DFT results

At the r2SCAN + SOC level, YFe4Si2 (Pnnm) shows a magnetocrystalline anisotropy constant of 0.0069 MJ/m³ and a magnetocrystalline anisotropy (MCA) of 0.0011 meV per magnetic atom.
At the r2SCAN + SOC level, VMn₂Al₃ (No. 99) shows a magnetocrystalline anisotropy constant of -0.33 MJ/m³ and a magnetocrystalline anisotropy (MCA) of -0.058 meV per magnetic atom.
At the r2SCAN + SOC level, CsBe₂MoF₈ (No. 148) shows a magnetocrystalline anisotropy constant of -0.19 MJ/m³ and a magnetocrystalline anisotropy (MCA) of -0.22 meV per magnetic atom.
At the r2SCAN + SOC level, Cs2KVF6 (R-3m) shows a magnetocrystalline anisotropy constant of -0.12 MJ/m³ and a magnetocrystalline anisotropy (MCA) of -0.14 meV per magnetic atom.
According to r2SCAN + SOC, Mn₅Co₃ (No. 65) has a magnetocrystalline anisotropy constant of 0.11 MJ/m³, a magnetocrystalline anisotropy (MCA) of 0.0081 meV per magnetic atom, an anisotropy field of 0.16 T, a hardness parameter κ of 0.22 and a theoretical limit of the magnetic energy product (BH)_max of 192 kJ/m³.
According to r2SCAN + SOC, Ca₃FeRhO₆ (No. 167) has a magnetocrystalline anisotropy constant of 0.53 MJ/m³ and a magnetocrystalline anisotropy (MCA) of 0.43 meV per magnetic atom.
At the r2SCAN + SOC level, LaCoNiGe₂ (No. 119) shows a magnetocrystalline anisotropy constant of -0.40 MJ/m³ and a magnetocrystalline anisotropy (MCA) of -0.22 meV per magnetic atom.
According to r2SCAN + SOC, C₂₄H₂₄MnN₆O₁₀ (No. 2) has a magnetocrystalline anisotropy constant of 0.0022 MJ/m³ and a magnetocrystalline anisotropy (MCA) of 0.0082 meV per magnetic atom.